Relaxed structures from a DFT study of a free-standing 1.8 nm thick (100) film of HfN (Fm-3m); 8 atomic layers

They can include metastable forms, forms that only their symmetry keeps from distorting, and reference structures, such as a clean host or a free molecule. Many lattices were held, and may come from another functional.

A film (8 Hf and 8 N atoms), relaxed in PBEsol:
16
Lattice="3.1866 0 0 0 3.1866 0 0 0 30.8" pbc="T T F"
N 0 0 7.487
Hf 1.593 1.593 7.671
Hf 0 0 9.815
N 1.593 1.593 9.787
Hf 1.593 1.593 12.024
N 0 0 12.063
Hf 0 0 14.3
N 1.593 1.593 14.251
N 0 0 16.549
Hf 1.593 1.593 16.5
N 1.593 1.593 18.737
Hf 0 0 18.776
N 0 0 21.013
Hf 1.593 1.593 20.985
Hf 0 0 23.129
N 1.593 1.593 23.313

A film (8 Hf and 8 N atoms), relaxed in r2SCAN:
16
Lattice="3.1866 0 0 0 3.1866 0 0 0 30.8" pbc="T T F"
N 0 0 7.423
Hf 1.593 1.593 7.622
Hf 0 0 9.766
N 1.593 1.593 9.754
N 0 0 12.046
Hf 1.593 1.593 11.99
N 1.593 1.593 14.228
Hf 0 0 14.305
Hf 1.593 1.593 16.495
N 0 0 16.572
Hf 0 0 18.81
N 1.593 1.593 18.754
N 0 0 21.046
Hf 1.593 1.593 21.034
Hf 0 0 23.178
N 1.593 1.593 23.377
